half-Heusler YPdBi (F-43m), interstitial H, in the growth that favours it most; r2SCAN with HSE06 band edges; defect formation energy of the +1 charge state for E_F at the valence band edge 1.70 eV; defect formation energy of the 0 charge state for E_F at the valence band edge 1.54 eV; defect formation energy of the -1 charge state for E_F at the valence band edge 1.55 eV
In2Te (No. 63), (010) facet, outermost layer Te, subsurface In; r2SCAN+rVV10; surface energy σ 0.5 J m⁻²
CeGeI6 (No. 12); r2SCAN+rVV10; electron affinity of an isolated layer 5.70 eV; geometric thickness of one layer (without vdW radii) 4.15 angstrom; bulk interlayer spacing 6.30 angstrom; shortest interlayer contact 4.23 angstrom
InBr3 (R-3), Zn on In's site; r2SCAN+rVV10 with HSE06 band edges; number of unpaired electrons per defect of charge +1 0.00; number of unpaired electrons per defect of charge 0 1; number of unpaired electrons per defect of charge -1 0.00
SrZrF6 (No. 67), (201) facet, outermost layer 2 F, subsurface 2 F and 2 F, from the bulk band edges; HSE06; ionization potential (IP) 10.5 eV
Na2Ba2UO2S4 (No. 2), sulfur on the oxygen site; HSE06; (2+/0) transition level above the valence band 0.59 eV; (2+/0) transition level below the conduction band 1.97 eV
ordered In0.5Al0.5Sb (No. 115), magnesium at the indium position, under the most favorable growth conditions for the defect; r2SCAN+rVV10 with HSE06 band edges; formation energy ΔE_f with the Fermi level at the center of the bandgap 0.13 eV
AlB2-type HoB2, (10-10) facet, outermost layer B, subsurface B; r2SCAN; E_vac − E_F 4.9 eV
Cu2CdSiTeSe3 (No. 8), self-localized electron; r2SCAN (remark: no self-trapped carrier was found); self-trapping energy 0.00 eV
La2NI2Br (C2/m); r2SCAN+rVV10; atomic volume 31 A^3/atom
ZrBe2 (No. 191), silicon dissolved at low concentration; r2SCAN (remark: it replaces Be; with a chemical potential of -0.31 eV for the replaced atom); solution energy referenced to the solute's elemental chemical potential -2.39 eV
fibrous red P (P-1), C on P's site, site 2i at 0.04 0.1 0.35; r2SCAN+rVV10 with HSE06 band edges; 0–0 transition energy for electron capture starting from charge state 0 1.30 eV; relaxation energy for electron capture in charge state 0 0.28 eV; mean phonon energy ħω for electron capture at q = 0 47 meV; lower bound on the Huang–Rhys factor S for electron capture in charge state 0 5.8; classical energy barrier to non-radiative electron capture by the defect in charge state 0 0.96 eV; photoluminescence peak energy for radiative recombination of a conduction-band electron with the defect in charge state 0 1.03 eV
YScO3 (No. 73), (111) facet, outermost layer O, subsurface 2 O, from the bulk band edges; r2SCAN; conduction band minimum below the vacuum level 1.7 eV
SrLaCrO4 (I4mm), (100) surface, ending in SrLaCrO4 over SrLaCrO4; r2SCAN+U; energy of occupied surface states above the valence band maximum 0.23 eV; bulk CBM minus lowest unoccupied surface-state energy 0.16 eV; isotropic surface stress f (tensile positive) 1.0 N/m
BaLaCuTe3 (No. 62), (001) facet, outermost layer Ba, subsurface Te; r2SCAN+rVV10; energy of occupied surface states above the valence band maximum 0.13 eV; isotropic surface stress f (tensile positive) -0.5 N/m
CaWF5 (C2/c), (11-2) surface, ending in 2 F over F; r2SCAN+U; surface energy σ 0.5 J m⁻²
Mn3Co4Ge (I4/mmm), (101) surface, ending in half a plane of Co over Mn, Co, Mn, Co and Mn; r2SCAN; E_vac − E_F 4.1 eV
C8H8BF2LiN2O4 (No. 11), (100) facet, outermost layer F (out of C2F), subsurface B, O2F, 2 C, 2 H, 2 O, 2 H, 2 H, 2 C, Li, 2 C (out of C2F) and C2H2, from the bulk band edges; r2SCAN+rVV10; conduction band minimum below the vacuum level 4.2 eV
Ca2MgAs2 (No. 36), lithium at the magnesium position, under the most favorable growth conditions for the defect; r2SCAN+rVV10 with HSE06 band edges; defect formation energy of the 0 charge state for E_F at the valence band edge 1.08 eV; defect formation energy of the -1 charge state for E_F at the valence band edge 1.12 eV
SnS (No. 36); r2SCAN+rVV10; electron affinity of an isolated layer 3.09 eV; geometric thickness of one layer (without vdW radii) 2.96 angstrom; bulk interlayer spacing 5.74 angstrom; shortest interlayer contact 3.52 angstrom
ordered Cd0.2Zn0.8S (No. 156), hydrogen at an interstitial site, under the most favorable growth conditions for the defect; r2SCAN with HSE06 band edges; formation energy ΔE_f with the Fermi level at the center of the bandgap 1.90 eV
EuZrSe3 (Pnma), dilute Nb solute; r2SCAN (remark: it replaces Zr); enthalpy of solution at saturation 0.69 eV; volume change ΔV -5.0 Å³ per solute atom; μ_solute 0.7 Bohr magnetons
Sr2DyNbO6 (No. 14), nitrogen at the oxygen position, Wyckoff position 4e (0.35, 0.23, 0.05), at the chemical potential limit most favorable to the defect; r2SCAN with HSE06 band edges; defect formation energy of the +3 charge state for E_F at the valence band edge -2.94 eV; defect formation energy of the +2 charge state for E_F at the valence band edge -1.67 eV; defect formation energy of the 0 charge state for E_F at the valence band edge 2.25 eV; defect formation energy of the -1 charge state for E_F at the valence band edge 4.24 eV
MgCd2S3 (No. 44), hydrogen at an interstitial site; HSE06; (+/-) transition level above the valence band 2.29 eV; (+/-) transition level below the conduction band 0.49 eV
orthorhombic CaNbO3, (100) facet, outermost layer 2 O, subsurface Ca; r2SCAN; surface energy σ 1.4 J m⁻²
Ga4As3P (P-43m), Ga vacancy; HSE06; (3+/+) transition level above the valence band 0.31 eV; (3+/+) transition level below the conduction band 1.36 eV; (+/2-) transition level above the valence band 0.65 eV; (+/2-) transition level below the conduction band 1.02 eV; (2-/3-) triple acceptor level above the valence band 0.85 eV; (2-/3-) triple acceptor level below the conduction band 0.82 eV
Rb2Cu2TiS4 (P42/mcm), F on S's site; r2SCAN with HSE06 band edges (remark: further charges may be stable); (+/0) donor level above the valence band 1.57 eV; (+/0) donor level below the conduction band 1.07 eV
Ta2V0.667Ni0.333O6 (No. 136), configurationally random alloy; r2SCAN+U; average sphere-integrated spin moment magnitude per Ni atom 1.72 Bohr magnetons; average sphere-integrated spin moment magnitude per V atom 2.14 Bohr magnetons
ordered Mg0.25Zn0.75S (No. 121), (102) facet, outermost layer MgZn3S4, subsurface MgZn3S4; r2SCAN; isotropic surface stress f (tensile positive) 0.2 N/m
θ-Al2O3, diffusion of the Zn_Al-V_Al complex, -4 charge state; HSE06 (remark: The guest and the vacancy have formal charges of one sign, so they may repel, and be kept together only by the definition); energy barrier for migration along [0 1 0] 2.22 eV; maximum saddle-point energy of jumps in which the solute moves 1.76 eV
Cu2HgGeTe2S2 (No. 42), (001) facet, outermost layer half a layer of Cu, subsurface 2 Te; r2SCAN; E_vac − E_F 4.2 eV
Ba3Zr2O7 (I4/mmm), (001) surface, ending in O over Ba, from the bulk band edges; r2SCAN; conduction band minimum below the vacuum level 0.3 eV